Calculated properties

InGaZnO4 (amorphous), O atom (bonded to 2 In, 1 Ga and 1 Zn at 1.86 to 2.59 Å), defect-free, quenched sample 7 by HSE06 on r²SCAN geometries (remark: such values missed their lab check; a learned potential made the glass) → ¹⁷O quadrupolar coupling constant C_Q -2.48 MHz